{"formula": "bare Mo(110) surface", "case": "reaction [C4H10O3P]* + Mo(cht)(CO)3 → [C4H10O3P]Mo(cht)(CO)2* + CO (Mo(cht)(CO)3 = tricarbonyl(cycloheptatriene)molybdenum) at a full inhibitor layer of butylphosphonic acid (bound by BuPO3H2 → PC4H10O3* + ½ H2; 5.9 per nm²), less one molecule per cell,, surface cell area 1.54 nm², p = 10 Pa", "xc": "transition-state theory on r²SCAN+rVV10", "remark": "not checked against measurements; a structure isn't fully relaxed; from a constrained structure, not a true saddle; the reference layer relaxed to a lower form; with estimated vibrations", "Arrhenius activation energy of the reaction from the adsorbed state (250 °C) [eV]": 4.77, "log10 of the prefactor of the reaction from the adsorbed state in s⁻¹ (250 °C)": 9.7, "log10 of the rate constant of the reaction from the adsorbed state in s⁻¹ (250 °C)": -36.2, "log10 of the reaction probability per collision (250 °C)": -49.7}